DFT results

Task: estimate the PBEsol result for aluminum substituted for molybdenum in a stack of amorphous Al2O3 sandwiched between Mo(110) electrodes with 6.2 extra oxygen atoms per square nanometer (1.0 Å from the terminating plane of the electrode at interface 1, local bonding 6 Mo + 3 O, density per area 8.9×10¹³ cm⁻²) (remark: one site in one model; only its sign was checked against measurements).
Answer: change in electron barrier height, ΔΦ_B,n (positive = higher EWF) -0.04 eV

Task: estimate the rev-vdW-DF2 result for the CCHCH2CHCHCHCH2CH ring adsorbed on Rh(111).
Answer: minimum adsorbate–surface C–Rh distance 2.06 Å and maximum C-C bond length within the adsorbate 1.53 Å

Task: estimate the PBEsol ΔSCF on r2SCAN+rVV10 geometries result for a C atom (bonded to 3 H and C; one of 2 alike) of gaseous butane (free molecule).
Answer: vacuum-referenced C 1s core-level binding energy calibrated against one experimental peak 290.51 eV and XPS chemical shift of C 1s vs. C bonded to 4 H in CH4(g) -0.33 eV

Q: What does r2SCAN+rVV10 give for the reaction O-H* + Hf(NEtMe)4 → O-Hf(NEtMe)3* + HNEtMe (Hf(NEtMe)4 = tetrakis(ethylmethylamido)hafnium) at a full inhibitor layer of acetic acid (bound by AcOH + OH* → C2H3O2* + H2O; 3.4 per nm²), less one molecule per cell, on amorphous SiO2 with 4.1 OH/nm² (A = 1.45 nm² per cell) (remark: not checked against measurements; one patch of a glass that a learned potential made; the separated products may be too high; the slab has a lower form)?
A: The reaction energy between isolated reactants and isolated products is -1.48 eV.

Task: estimate the PBE0-D3(BJ) result for the gas-phase reaction CH3C(CH3)C(CH3)CH3 → dmbd + H2 (dmbd: 2,3-dimethylbutadiene) (remark: not checked against measurements).
Answer: 298 K enthalpy of reaction 128.9 kJ mol⁻¹ and ΔS_rxn (298 K, 1 bar) 103 J/(mol K)

Task: estimate the HSE06+D3(BJ) + transition-state theory with a kT/h prefactor result for a vacant O site near the amorphous HfO2/monolayer WSe2 interface (2.0 Å into the amorphous HfO2 from interface 1, total charge +2, reaction: H in the O vacancy + H on a nearby anion → the vacancy + H2) (remark: one path at one site in one model; an end point may not be fully relaxed; the reactants have a lower arrangement; not checked against measurements).
Answer: log10 k_f (k_f in s⁻¹, ZPE-corrected) at 125 °C 1.8 and log10 k_f (k_f in s⁻¹, ZPE-corrected) at 400 °C 6.6

Task: estimate the HSE06 on r2SCAN geometries result for an In atom (bonded to 5 O; to 6 O without the defect; 3.55 Å from the defect) at an O vacancy holding two H (charge 0; as two H on metals; the missing O was bonded to 2 Ga and 1 Zn; nearest metals Ga at 1.7 Å, Ga at 1.9 Å, Zn at 3.4 Å, In at 3.9 Å and Ga at 4.1 Å) in low-density a-InGaZnO4 model with ρ = 5.24 g·cm⁻³ (remark: such values missed their lab check, which had only other elements; a learned potential made the glass; the sign means little, as η is near 1).
Answer: ¹¹⁵In quadrupolar coupling constant C_Q -219 MHz

Task: estimate the optB88-vdW//rev-vdW-DF2 result for the loss of one H atom from adsorbed N2H4 to the Ru(0001) surface, leaving NH2NH* and H*, at a NH precoverage of 5.9 per nm² (in-plane cell area 1.02 nm²) (remark: the same calculation in rev-vdW-DF2 missed its lab check on clean surfaces' barriers).
Answer: activation barrier relative to the adsorbed reactant 0.74 eV, E_a of the reverse step, with the products adsorbed apart as the reference 1.25 eV and transition-state destabilization relative to the clean surface, both energies referenced to the gas (positive = less stable) 0.28 eV